Calculated properties

According to GGA-PBE, Sn4GePb3 in Pm has an average distance from the Pb site to its 4 nearest neighbors of 2.960 Å.
At the GGA-PBE level, SnPb₅Si₂ in Cm, no. 8 shows an average distance from the Pb site to its 4 nearest neighbors of 2.957 Å.
At the DFT-LDA level, Pb2SiN4 in Pm shows an average distance from the Pb site to its 4 nearest neighbors of 2.171 Å.